First-principles data

| formula | space group | system | method | result |
|---|---|---|---|---|
| YCdAsO | No. 129 | cell parameters taken from YZnAsO | PBEsol | avg. NN distance rNN 2.463 Å; avg. NN distance at the Cd site (8 neighbors) 2.733 Å |
| Nb3Co3Ge2Si | No. 189 | cell parameters taken from Nb3Ru3Ge2Si | PBEsol | avg. NN distance rNN 2.515 Å; avg. NN distance at the Co site (12 neighbors) 2.740 Å |
| CsNaBr2 | No. 129 | cell parameters taken from CsAgBr2 | PBEsol | avg. NN distance rNN 2.896 Å; avg. NN distance at the Na site (5 neighbors) 2.758 Å |
| In4CuO7 | No. 12 | cell parameters taken from Y4CuO7 | r2SCAN | avg. NN distance rNN 2.080 Å; In-site bond distance averaged over the first neighbor shell 2.268 Å |
| V3Mo4 | No. 139 | +1.5% biaxial (110) strain at constant perpendicular cell length | r2SCAN | avg. NN distance rNN 2.671 Å; min. V–1NN distance 2.663 Å; longest V–X distance (X = first-shell neighbor) 2.715 Å |
| Pt8Ge | No. 139 | cell parameters taken from Ru8Ge | r2SCAN | avg. NN distance rNN 2.651 Å; avg. NN distance at the Pt site (12 neighbors) 2.693 Å |
| 9R perovskite BaSiO3 | - | +1.5% biaxial (0001) strain at constant perpendicular cell length | HSE06 | avg. NN distance rNN 2.017 Å; min. O–1NN distance 1.789 Å; longest O–X distance (X = first-shell neighbor) 1.876 Å |
| Mo2ReS4Se2 | Cm | +1.5% biaxial strain in the (001) plane, other dimensions held | r²SCAN+D3(BJ) | avg. NN distance rNN 2.414 Å; min. Se–1NN distance 2.524 Å; longest Se–X distance (X = first-shell neighbor) 2.535 Å |
| SrPb5Se6 | C2/m | on the lattice of SrCa5Se6 | HSE06 | avg. NN distance rNN 2.998 Å; avg. NN distance at the Pb site (6 neighbors) 3.000 Å |
| NiAg8 | No. 139 | [001]–[100] shear strain: +4.5% | r2SCAN | avg. NN distance rNN 2.776 Å; min. Ni–1NN distance 2.765 Å; longest Ni–X distance (X = first-shell neighbor) 2.855 Å |
| Fe3In | P63/mmc | spins 120° order | PBEsol | avg. NN distance rNN 2.485 Å |
| TiSn2Se3S3 | No. 146 | cell parameters taken from HfSn2Se3S3 | r²SCAN+D3(BJ) | avg. NN distance rNN 2.538 Å; avg. NN distance at the Ti site (6 neighbors) 2.554 Å |
| Ru3Co3Ni2 | No. 71 | cell parameters taken from Fe3Co3Ni2 | PBEsol | avg. NN distance rNN 2.391 Å; Ru-site bond distance averaged over the first neighbor shell 2.546 Å |
| Ru6Al2GaB6 | No. 12 | cell parameters taken from Fe6Al2GaB6 | PBEsol | avg. NN distance rNN 2.009 Å; avg. NN distance at the Ru site (6 neighbors) 2.189 Å |
| CeNiSi | No. 194 | cell parameters taken from CeNiGe | PBEsol | avg. NN distance rNN 2.610 Å; avg. NN distance at the Si site (3 neighbors) 2.398 Å |
| Co2Al3 | P-3m1 | on the lattice of Co2Ga3 | r2SCAN | avg. NN distance rNN 2.404 Å; Al-site bond distance averaged over the first neighbor shell 2.595 Å |